First-principles data

Formula; Symmetry; Case; Method; Remark; Change in net spin moment caused by a single vacancy [μB]
TiO2(B); C2/m; neutral O vacancy; r2SCAN+rVV10; -; 0.00
AgCuZnSiTe4; I-4; neutral Ag vacancy; r2SCAN+rVV10; -; 0.00
TiSc4N5; I4/mmm; neutral vacant nitrogen site; r²SCAN; -; 0.00
In9Ag4Sr11; Cmmm; neutral vacant indium site; r²SCAN; -; 0.00
HgMgSe2; I-42d; neutral vacant mercury site; r2SCAN+rVV10; -; 0.00
Ga5Sc3O12; Cm; neutral vacant gallium site; r²SCAN; -; 1
GaCuOS; P2_1/c; neutral vacant sulfur site; r²SCAN; -; 0.00
ZrGeO4; I41/a; neutral O vacancy; r²SCAN; -; 0.00
kesterite ZnAg2GeSe4; -; neutral vacant selenium site; r²SCAN; -; 0.00
L12 Fe3Pt; Pm-3m; neutral Fe vacancy; r²SCAN; -; -2.56
MnMgTe2; P-4m2; neutral vacant tellurium site; r2SCAN+rVV10; -; 0.00
BaMnGaF7; C2/c; neutral Ga vacancy; r²SCAN; -; 2.71
HoIrCu; Imma; neutral Cu vacancy; r²SCAN; 4f moments left out; 0.00
Ti3FeBa2Na2Si4O18; P1; neutral vacant oxygen site; r2SCAN+U; -; -2
TiVSiC; P-6m2; neutral Si vacancy; r²SCAN; -; 0.00
Ti4CeN6; Cmcm; neutral vacant nitrogen site; r²SCAN; -; 0.00
Sn2Zn2SbAs3; C2; neutral vacant zinc site; r2SCAN+rVV10; -; 0.00
stannite CuZn2InS4; I-42m; neutral S vacancy; r²SCAN; -; 0.00
SnMgCu2S4; Pmn2_1; neutral vacant copper site; r²SCAN; -; 0.00
CuSbS3; P2_1/c; neutral vacant antimony site; r2SCAN+rVV10; unsure; 0.00
monoclinic WNiO4; -; neutral vacant tungsten site; r²SCAN; -; 0.00
SrNi2As2O8; I4_1cd; neutral vacant oxygen site; r2SCAN+U; -; 0.00
PbZr2C MAX phase; -; neutral vacant carbon site; r²SCAN; -; 0.00
TiHf2N3; I4/mmm; neutral vacant nitrogen site; r²SCAN; -; 0.00
Pb2K2Te3; C2/c; neutral vacant tellurium site; r2SCAN+rVV10; -; 0.00
rock-salt HfN; Fm-3m; neutral N vacancy; r²SCAN; -; 0.00
Sr3P3N7; P2/c; neutral N vacancy; r²SCAN; -; 1
ZrTiZnN; Cmcm; neutral Zn vacancy; r²SCAN; -; 0.00
Ba2Mg15Al2; R-3m; neutral Mg vacancy; r2SCAN+rVV10; -; 0.00
YPd5Ga2; I4/mmm; neutral Ga vacancy; r²SCAN; -; 0.00
VTi2O4; C2/m; neutral vacant vanadium site; r2SCAN+U; -; 1
Hf5Si3; P6_3/mcm; neutral vacant hafnium site; r²SCAN; -; 0.00